DFT results

monoclinic HfO2 in P21/c, N on O's site next to N on O's site, on the O site with 3 Hf neighbours at a mean 2.08 Å and the O site with 3 Hf neighbours at a mean 2.08 Å, net spin 1 μB at charge +3 and 2 μB at charge +2, in a metastable form at charge +3
functional: HISS
remark: it has rearranged away from the named sites; the spin is unsure
mass-weighted displacement ΔQ between the charge states (+3/+2): 2.82 amu^½ Å
largest displacement of an atom between the charge states (+3/+2): 0.15 Å

hydroxylated α-cristobalite SiO₂(101) (single silanols, 4.9 OH/nm²), reaction In-O-H* + SiCl4 → In-O-SiCl3* + HCl (next cycle's ligand exchange; following O-H* + InMe3 → O-InMe2* + CH4 and then O-InMe2* + H2O → O-InMe(OH)* + CH4 and then O-InMe(OH)* + H2O → O-In(OH)2* + CH4; the grafted In is bonded to one O and one OH of the surface), computational cell spanning 1.63 nm^2
functional: r2SCAN+rVV10
remark: the starting surface has a lower form
zero-point correction to the adsorption energy before reaction: 0.02 eV